Calculated properties

Q: What does PBEsol give for LuHg (space group Pm-3m) (on the lattice of LaHg)?
A: The average distance from each atom to its closest neighbor is 3.327 Å and the average distance from the Lu site to its 8 nearest neighbors is 3.327 Å.